Simulation summary

The (100) surface of CeCu2SiGe in I4mm (4.1 Å film) was studied in DFT (PBE) (remark: doubtful), where its distance between the top and bottom atomic planes of the slab equals 2.592 Å.
Within DFT (PBEsol), the (110) surface of CsKMnH6 in F-43m (9.0 Å film) is found to have a distance between the top and bottom atomic planes of the slab of 7.928 Å and a shortest nearest-neighbor distance of 1.635 Å.